| compound | space group | system | method | result |
|---|---|---|---|---|
| Si₇Ge₂Sn₅ | R3m | -2.4% (101̄0) biaxial strain | GGA-PBEsol | strain energy 12.65 meV/atom; average in-plane stress (σxx + σyy)/2 (tensile > 0) -3.358 GPa |
| Co2Pt2Ni3 | R-3m | -3.6% uniaxial strain along [1-100] | EAM (force field) | strain energy 7.781 meV/atom; uniaxial tensile stress (negative in compression) -5.516 GPa |